Calculated properties

SnInCu6 (No. 187), (0001) in-plane biaxial strain of +1.5%, no out-of-plane cell relaxation by r²SCAN => electronic DOS in a window of about ±0.2 eV centered on the Fermi energy 0.301 states/eV per atom, E_strained − E_unstrained 4.302 meV atom⁻¹, average in-plane stress (tensile positive) 3.566 GPa
ReNb2S3Se3 (No. 8) by r2SCAN+SOC => electronic DOS in a window of about ±0.2 eV centered on the Fermi energy 0.369 states/eV per atom
Al4Ir2Mn (No. 166) by LDA => electronic DOS in a window of about ±0.2 eV centered on the Fermi energy 0.366 states/eV per atom, spin polarization near the Fermi level -23.38 %, maximum site-projected spin moment 2.752 μB
MnSi (No. 221) by LDA => electronic DOS in a window of about ±0.2 eV centered on the Fermi energy 0.907 states/eV per atom, ⟨vF⟩ 4.265 10⁵ m/s, Voigt–Reuss–Hill shear modulus 119.9 GPa, aggregate Young's modulus Y (VRH) 310.5 GPa, elastic constant C11 375.9 GPa, elastic constant C12 189.9 GPa
Sn8Co (No. 189) by vdW-DF2 (remark: doubtful) => electronic DOS in a window of about ±0.2 eV centered on the Fermi energy 0.697 states/eV per atom
Mo5Nb3 (No. 44) by HISS => electronic DOS in a window of about ±0.2 eV centered on the Fermi energy 0.392 states/eV per atom
Ag6TaSb (No. 123) by GGA-PBEsol => electronic DOS in a window of about ±0.2 eV centered on the Fermi energy 0.762 states/eV per atom, Voigt–Reuss–Hill shear modulus 23.61 GPa, aggregate Young's modulus Y (VRH) 66.38 GPa, elastic constant C11 150.0 GPa, elastic constant C12 98.05 GPa, elastic constant C13 111.4 GPa
RuNi2Al3 (P-3m1) by MS-PBEl => electronic DOS in a window of about ±0.2 eV centered on the Fermi energy 0.508 states/eV per atom